crystal	space group	case	method	mean nearest-neighbour (NN) spacing [Å]	minimum distance from O to its nearest neighbors [Å]	maximum first-shell O–neighbour separation r_max [Å]
TaNbO5	Cm	+3% shear strain between [001] and [010]	HSE06	1.855	1.822	2.086